{"compound": "a 5-layer stack of MoS2 in AbA BcB CaC AcA BaB stacking", "system": "sites lettered from the bottom, anions in capitals", "method": "rev-vdW-DF2", "remark": "not checked against measurements; this method probably binds layers somewhat too strongly", "interlayer E_bind (per interface) [meV/Å^2]": 22.69}
{"compound": "a 5-layer stack of WSe2 in AbA BaB AcA CbC BcB stacking", "system": "sites lettered from the bottom, anions in capitals", "method": "rev-vdW-DF2", "remark": "not checked against measurements; sensitive to the choice of valence shells", "interlayer E_bind (per interface) [meV/Å^2]": 22.80}
{"compound": "a stack of α-In2Se3 (fourfold side down), α-In2Se3 (fourfold side down) and α-In2Se3 (fourfold side up) (bottom to top) in AbBcA BaAcB AcBbA stacking", "system": "sites lettered from the bottom, anions in capitals", "method": "optB86b-vdW", "remark": "not checked against measurements; rough, as the gap is nearly or fully closed; sensitive to the choice of valence shells", "interlayer E_bind (per interface) [meV/Å^2]": 20.36}
{"compound": "parallel-aligned 2L GaS under interlayer sliding from AbbA-BccB to AbbA-CaaC stacking", "system": "anion sites in capitals, lowest plane first, at a biaxial strain of +2%", "method": "DFT-LDA", "remark": "not checked against measurements; the LDA lacks long-range dispersion", "interlayer binding energy per unit area [meV/Å^2]": 8.79}